First-principles data

crystal & space group & system & functional & remark & cell spin magnetic moment [μB] & maximum local spin moment [μB] \\
\hline
β-lithium antimonide & - & neutral Va$_\text{Sb}$ center, 64 atoms/cell & DFT (PBEsol) & doubtful & 0.244 & 0.001 \\
orthorhombic CdMgO$_{8}$S$_{2}$ & Amm2 & N$_\text{O}$ center (site 2 of 4), x_N = 6.25% & DFT (r2SCAN) & - & 1 & 0.563 \\